Computed values

r2SCAN+rVV10 predicts that a Si atom (in Cl3Si; bonded to 3 Cl, and to Rh of the surface) of reacted SiCl4 (split into Cl3Si (on Rh) and Cl (on Rh)) on adsorbate-free Rh (111) facet (adsorbate coverage of 1.01 per nm²) (remark: other products may be lower) has a shortest bond length Si-Cl of 2.05 Å, a longest bond length Si-Cl of 2.16 Å, a bond length Si-Rh (to the surface) of 2.21 Å and a height above the adsorbate-free surface's top heavy atom of 2.2 Å.